First-principles data

Compound  Symmetry  Functional  Wire-grid extinction ratio (ER) at λ = 365 nm [dB]  WGP transmittance at 365 nm [%]
rock-salt LaSe  Fm-3m  Meep, on r2SCAN  2.8  82
Ru2Ta  Pnma, #62  Meep, on r2SCAN+rVV10  44.5  62
MnYSi  Pnma, #62  Meep, on r2SCAN  25.0  66
Fe5Ir3  Cmmm  Meep, on r2SCAN  39.1  65
Co2GeAs  P2_1/c, #14  Meep, on r2SCAN  35.4  63
TlEr3S  Pnma, #62  Meep, on r2SCAN  16.9  64
Al5Co6Fe  Cmmm, #65  Meep, on r2SCAN  20.3  64
zincochromite (Cr2ZnO4)  -  Meep, on r2SCAN with the gap of HSE06  0.0  96